According to HISS, tetragonal BeHgGeS$_{4}$ in I$\bar{4}$, no. 82 has a bulk modulus of 55 GPa.
According to r²SCAN+rVV10, orthorhombic TiW$_{2}$C$_{2}$ in Immm, no. 71 (on the lattice of TiNb2C2) has a density of states within about 0.2 eV of the Fermi level of 0.449 states/eV per atom.